Calculated properties

HSE predicts that TaPt3 in No. 139 has an elastic tensor component C33 of 404.8 GPa, an elastic tensor component C44 of 140.6 GPa, a Poisson's ratio (Hill) of 0.315, a polycrystalline longitudinal sound velocity of 4.681 km/s, a transverse wave speed c_T in a polycrystalline solid of 2.432 km/s and a Debye temperature from elastic constants of 324.8 K. rev-vdW-DF2 predicts that Ca2Ag2STeF2 in No. 99 has an elastic tensor component C33 of 83.29 GPa, an elastic tensor component C44 of 28.83 GPa, a Poisson's ratio (Hill) of 0.304, a polycrystalline longitudinal sound velocity of 4.325 km/s, a transverse wave speed c_T in a polycrystalline solid of 2.294 km/s and a Debye temperature from elastic constants of 287.4 K. GGA-PBEsol gives Ta4Mn in I4/m an elastic tensor component C33 of 322.0 GPa, an elastic tensor component C44 of 66.65 GPa, a Poisson's ratio (Hill) of 0.367, a polycrystalline longitudinal sound velocity of 4.402 km/s, a transverse wave speed c_T in a polycrystalline solid of 2.019 km/s and a Debye temperature from elastic constants of 267.7 K. r²SCAN gives MgSn2Bi2 in No. 166 an elastic tensor component C33 of 54.46 GPa, an elastic tensor component C44 of 23.49 GPa, a Poisson's ratio (Hill) of 0.275, a polycrystalline longitudinal sound velocity of 3.061 km/s, a transverse wave speed c_T in a polycrystalline solid of 1.706 km/s and a Debye temperature from elastic constants of 181.8 K. HSE gives RbTlSc2Se4 in P-6m2 an elastic tensor component C33 of 85.41 GPa, an elastic tensor component C44 of 24.29 GPa, a Poisson's ratio (Hill) of 0.254, a polycrystalline longitudinal sound velocity of 3.829 km/s, a transverse wave speed c_T in a polycrystalline solid of 2.200 km/s and a Debye temperature from elastic constants of 242.9 K. DFT-LDA predicts that MnWN2 in No. 194 has an elastic tensor component C33 of 656.4 GPa, an elastic tensor component C44 of 175.3 GPa, a largest local spin magnetic moment μ_spin of 1.979 μ_B, a MAE per atom (> 0 for easy axis) of -0.237 meV per atom, a MAE per unit volume (positive for easy-axis anisotropy) of -4.251 MJ/m³ and an element-resolved orbital moment for the most magnetic element of 0.030 μ_B. GGA-PBEsol gives Ta2Mo5 in No. 139 an elastic tensor component C33 of 448.8 GPa, an elastic tensor component C44 of 98.48 GPa, a Poisson's ratio (Hill) of 0.310, a polycrystalline longitudinal sound velocity of 5.731 km/s, a transverse wave speed c_T in a polycrystalline solid of 3.006 km/s and a Debye temperature from elastic constants of 398.0 K. GGA-PBEsol predicts that Hf5MoNi4 in No. 123 (on the lattice of Hf5MoRu4) has an elastic tensor component C33 of 184.3 GPa, an elastic tensor component C44 of 42.74 GPa, a Poisson's ratio (Hill) of 0.352, a polycrystalline longitudinal sound velocity of 3.976 km/s, a transverse wave speed c_T in a polycrystalline solid of 1.899 km/s and a Debye temperature from elastic constants of 248.5 K. r²SCAN predicts that Zr2V4TaMoGe4 in No. 107 (on the lattice of Zr2Ti4TaMoGe4) has an elastic tensor component C33 of 262.9 GPa, an elastic tensor component C44 of 72.61 GPa, a Poisson's ratio (Hill) of 0.290, a polycrystalline longitudinal sound velocity of 5.316 km/s, a transverse wave speed c_T in a polycrystalline solid of 2.892 km/s and a Debye temperature from elastic constants of 374.6 K. rev-vdW-DF2 predicts that HgSiS in No. 156 has an elastic tensor component C33 of 29.02 GPa, an elastic tensor component C44 of 0.81 GPa and a Poisson's ratio (Hill) of 0.342. r²SCAN gives Ca2LiGa3Al4 in No. 115 an elastic tensor component C33 of 133.1 GPa, an elastic tensor component C44 of 45.31 GPa, a Poisson's ratio (Hill) of 0.206, a polycrystalline longitudinal sound velocity of 5.849 km/s, a transverse wave speed c_T in a polycrystalline solid of 3.557 km/s and a Debye temperature from elastic constants of 431.7 K. r2SCAN+rVV10 predicts that Mo4TiSSe9 in P3m1 has an elastic tensor component C33 of 40.88 GPa, an elastic tensor component C44 of 14.47 GPa and a Poisson's ratio (Hill) of 0.225. GGA-PBEsol gives ordered LaNiSn0.5Si0.5As in No. 99 an elastic tensor component C33 of 123.2 GPa, an elastic tensor component C44 of 15.85 GPa, a Poisson's ratio (Hill) of 0.336, a polycrystalline longitudinal sound velocity of 4.142 km/s, a transverse wave speed c_T in a polycrystalline solid of 2.058 km/s and a Debye temperature from elastic constants of 250.0 K. HSE gives BaMgPH in P4/nmm (on the lattice of BaMgAsH) an elastic tensor component C33 of 45.85 GPa, an elastic tensor component C44 of 21.32 GPa, a Poisson's ratio (Hill) of 0.214, a polycrystalline longitudinal sound velocity of 4.377 km/s, a transverse wave speed c_T in a polycrystalline solid of 2.640 km/s and a Debye temperature from elastic constants of 305.4 K. GGA-PBEsol predicts that V2W4C3N3 in No. 156 has an elastic tensor component C33 of 853.1 GPa, an elastic tensor component C44 of 231.1 GPa, a Poisson's ratio (Hill) of 0.227, a polycrystalline longitudinal sound velocity of 7.370 km/s, a transverse wave speed c_T in a polycrystalline solid of 4.378 km/s and a Debye temperature from elastic constants of 676.4 K. r²SCAN gives Cs3SeO4F in I4/mcm an elastic tensor component C33 of 45.23 GPa, an elastic tensor component C44 of 16.46 GPa, a Poisson's ratio (Hill) of 0.281, a polycrystalline longitudinal sound velocity of 3.098 km/s, a transverse wave speed c_T in a polycrystalline solid of 1.710 km/s and a Debye temperature from elastic constants of 201.0 K. r²SCAN predicts that GaPd6Te in P4/mmm has an elastic tensor component C33 of 199.9 GPa, an elastic tensor component C44 of 51.30 GPa, a Poisson's ratio (Hill) of 0.377, a polycrystalline longitudinal sound velocity of 4.417 km/s, a transverse wave speed c_T in a polycrystalline solid of 1.964 km/s and a Debye temperature from elastic constants of 263.7 K. vdW-DF-cx predicts that NaFeP in No. 129 has an elastic tensor component C33 of 60.42 GPa, an elastic tensor component C44 of 34.06 GPa, a Poisson's ratio (Hill) of 0.208, a polycrystalline longitudinal sound velocity of 5.452 km/s, a transverse wave speed c_T in a polycrystalline solid of 3.308 km/s and a Debye temperature from elastic constants of 432.4 K. r²SCAN gives CoPdGeSi3 in No. 160 (on the lattice of CoNiGeSi3) an elastic tensor component C33 of 324.9 GPa, an elastic tensor component C44 of 47.87 GPa, a Poisson's ratio (Hill) of 0.404, a polycrystalline longitudinal sound velocity of 6.787 km/s, a transverse wave speed c_T in a polycrystalline solid of 2.723 km/s and a Debye temperature from elastic constants of 389.0 K. r²SCAN gives Mg2Hf2Sc in No. 139 an elastic tensor component C33 of 90.63 GPa, an elastic tensor component C44 of 55.60 GPa, a Poisson's ratio (Hill) of 0.266, a polycrystalline longitudinal sound velocity of 4.177 km/s, a transverse wave speed c_T in a polycrystalline solid of 2.359 km/s and a Debye temperature from elastic constants of 278.0 K. GGA-PBEsol gives Cr8N in P42/mnm an elastic tensor component C33 of 492.2 GPa, an elastic tensor component C44 of 113.0 GPa, a Poisson's ratio (Hill) of 0.313, a polycrystalline longitudinal sound velocity of 7.728 km/s, a transverse wave speed c_T in a polycrystalline solid of 4.034 km/s and a Debye temperature from elastic constants of 610.8 K. GGA-PBEsol gives WPdTe3Se in No. 156 an elastic tensor component C33 of 29.77 GPa, an elastic tensor component C44 of 12.65 GPa, a Poisson's ratio (Hill) of 0.303, a polycrystalline longitudinal sound velocity of 2.624 km/s, a transverse wave speed c_T in a polycrystalline solid of 1.395 km/s and a Debye temperature from elastic constants of 161.8 K. r²SCAN gives FeRh2Ga3 in No. 123 an elastic tensor component C33 of 338.8 GPa, an elastic tensor component C44 of 103.8 GPa, a Poisson's ratio (Hill) of 0.296, a polycrystalline longitudinal sound velocity of 5.836 km/s, a transverse wave speed c_T in a polycrystalline solid of 3.141 km/s and a Debye temperature from elastic constants of 445.7 K. HSE gives Ta2Ag2C in R-3m an elastic tensor component C33 of 200.5 GPa, an elastic tensor component C44 of 44.22 GPa, a Poisson's ratio (Hill) of 0.381, a polycrystalline longitudinal sound velocity of 4.011 km/s, a transverse wave speed c_T in a polycrystalline solid of 1.759 km/s and a Debye temperature from elastic constants of 236.7 K. vdW-DF-cx gives CsK2F3 in No. 164 an elastic tensor component C33 of 43.31 GPa, an elastic tensor component C44 of 21.66 GPa, a Poisson's ratio (Hill) of 0.264, a polycrystalline longitudinal sound velocity of 3.814 km/s, a transverse wave speed c_T in a polycrystalline solid of 2.161 km/s and a Debye temperature from elastic constants of 257.2 K. GGA-PBEsol gives Ti2In3 in No. 83 an elastic tensor component C33 of 148.5 GPa, an elastic tensor component C44 of 72.48 GPa, a Poisson's ratio (Hill) of 0.265, a polycrystalline longitudinal sound velocity of 4.757 km/s, a transverse wave speed c_T in a polycrystalline solid of 2.692 km/s and a Debye temperature from elastic constants of 332.6 K. GGA-PBEsol predicts that Ti2CoPt2Si4 in No. 164 has an elastic tensor component C33 of 248.7 GPa, an elastic tensor component C44 of 38.44 GPa, a Poisson's ratio (Hill) of 0.364, a polycrystalline longitudinal sound velocity of 5.528 km/s, a transverse wave speed c_T in a polycrystalline solid of 2.557 km/s and a Debye temperature from elastic constants of 344.7 K. GGA-PBEsol gives Ru3CuAl2 in No. 156 an elastic tensor component C33 of 410.8 GPa, an elastic tensor component C44 of 66.40 GPa, a Poisson's ratio (Hill) of 0.315, a polycrystalline longitudinal sound velocity of 6.171 km/s, a transverse wave speed c_T in a polycrystalline solid of 3.209 km/s and a Debye temperature from elastic constants of 450.2 K. GFN1-xTB (tight binding) predicts that W5Se2 in No. 139 (remark: doubtful: it relaxed to a cell whose proportions differ from the given one's by over 8%) has an elastic tensor component C33 of 96.41 GPa, an elastic tensor component C44 of 4.81 GPa and a Poisson's ratio (Hill) of 0.345. r²SCAN gives Nb2RuAl3 in No. 194 an elastic tensor component C33 of 291.2 GPa, an elastic tensor component C44 of 114.1 GPa, a Poisson's ratio (Hill) of 0.265, a polycrystalline longitudinal sound velocity of 6.880 km/s, a transverse wave speed c_T in a polycrystalline solid of 3.892 km/s and a Debye temperature from elastic constants of 517.4 K. r²SCAN gives CaMg6Lu in No. 187 an elastic tensor component C33 of 83.87 GPa, an elastic tensor component C44 of 23.39 GPa, a Poisson's ratio (Hill) of 0.311, a polycrystalline longitudinal sound velocity of 4.479 km/s, a transverse wave speed c_T in a polycrystalline solid of 2.347 km/s and a Debye temperature from elastic constants of 266.1 K. r²SCAN gives Ti2SiWC4 in P3m1 an elastic tensor component C33 of 358.6 GPa, an elastic tensor component C44 of 44.66 GPa, a Poisson's ratio (Hill) of 0.343, a polycrystalline longitudinal sound velocity of 7.015 km/s, a transverse wave speed c_T in a polycrystalline solid of 3.429 km/s and a Debye temperature from elastic constants of 496.5 K.